Computed values

We ran RPBE on r2SCAN+rVV10 geometries on a single Mn atom on free-standing graphene with a single C vacancy (biaxial tension, 2%) (remark: not checked against measurements) and found that its barrier to pass through the sheet from where it lands is 2.28 eV.

When lone gallium atom on a free-standing one-layer 1H-WS₂ membrane with one vacant S column (two S atoms missing) is calculated with RPBE on r2SCAN+rVV10 geometries (remark: not checked against measurements), the barrier to pass through the sheet from where it lands is 4.13 eV.

When an Al adatom on suspended graphene with a double vacancy in which 4 of the edge carbons are substituted by O is calculated with HSE06+rVV10 on r2SCAN+rVV10 geometries (remark: not checked against measurements; a trap on the path costs more to leave), the barrier to pass through the sheet from where it lands is 1.34 eV.

When W adatom on a free-standing h-BN monolayer with a 21.8° 5-7 grain boundary with B-B bonds is calculated with HSE06+rVV10 on r2SCAN+rVV10 geometries (remark: not checked against measurements; assumes that the spin changes freely), the barrier to pass through the sheet from where it lands (from above) is 1.84 eV and the barrier to pass through the sheet from where it lands (from below) is 1.67 eV.

When single Bi atom on freestanding 1H-phase WS₂ monolayer with both S atoms removed from each of two neighbouring columns is calculated with r2SCAN+rVV10 (remark: not checked against measurements), the barrier to pass through the sheet from where it lands is 4.63 eV.

We ran RPBE on r2SCAN+rVV10 geometries on one calcium atom on a free-standing, defect-free graphene sheet (remark: not checked against measurements; assumes that the spin changes freely) and found that its barrier to pass through the sheet from where it lands is 10.38 eV.

When Ni adatom on free-standing graphene with a 21.8° tilt grain boundary of pentagon-heptagon pairs is calculated with HSE06+rVV10 on r2SCAN+rVV10 geometries (remark: not checked against measurements), the barrier to pass through the sheet from where it lands is 4.24 eV.

We ran rev-vdW-DF2 on r2SCAN+rVV10 geometries on one Na atom on free-standing graphene with a four-atom hole (one C and its three neighbours) (remark: not checked against measurements; leaving the opening costs more) and found that its barrier to pass through the sheet from where it lands is 0.85 eV.

When single Pt atom on a freestanding h-BN sheet, one layer thick, with one N atom removed is calculated with rev-vdW-DF2 on r2SCAN+rVV10 geometries (remark: not checked against measurements; leaving the opening costs more), the barrier to pass through the sheet from where it lands (from above) is 4.02 eV and the barrier to pass through the sheet from where it lands (from below) is 4.02 eV.

We ran RPBE on r2SCAN+rVV10 geometries on lone Sc atom on a one-layer-thick, defect-free h-BN membrane without a substrate (remark: not checked against measurements; assumes that the spin changes freely) and found that its barrier to pass through the sheet from where it lands is 4.57 eV.

When single Zn atom on freestanding 1H-phase WSe₂ monolayer with both Se atoms removed from each of two neighbouring columns is calculated with RPBE on r2SCAN+rVV10 geometries (remark: not checked against measurements), the barrier to pass through the sheet from where it lands is 1.27 eV.

When free-standing defect-free H-phase WSe₂ monolayer with one Ru adatom, at 2% biaxial tensile strain is calculated with RPBE on r2SCAN+rVV10 geometries (remark: not checked against measurements; a trap on the path costs more to leave), the barrier to pass through the sheet from where it lands is 0.96 eV.

We ran rev-vdW-DF2 on r2SCAN+rVV10 geometries on one S atom on free-standing monolayer h-BN with a divacancy (remark: r2SCAN+rVV10 missed the one such barrier measured; bonds of the sheet break open; the top is no saddle, but the path's highest minimum; only between two bound sites, not for getting free; leaving the opening costs more; partly strain, at r2SCAN+rVV10's lattice constant) and found that its barrier to pass through the sheet from where it lands is 0.00 eV.

When one aluminum atom on an unsupported 1T-phase PtS₂ monolayer with one sulfur vacancy on the upper side is calculated with r2SCAN+rVV10 (remark: not checked against measurements; may not be converged; assumes that the spin changes freely), the barrier to pass through the sheet from where it lands (from above) is 2.21 eV and the barrier to pass through the sheet from where it lands (from below) is 0.43 eV.

When one Na atom on a free-standing octahedral (1T) PtSe₂ monolayer missing one Se atom from the upper face and a nearest Se atom from the lower face is calculated with HSE06+rVV10 on r2SCAN+rVV10 geometries (remark: not checked against measurements), the barrier to pass through the sheet from where it lands is 1.65 eV.

When one cesium atom on a free-standing, defect-free graphene sheet is calculated with RPBE on r2SCAN+rVV10 geometries (remark: not checked against measurements), the barrier to pass through the sheet from where it lands is 18.10 eV.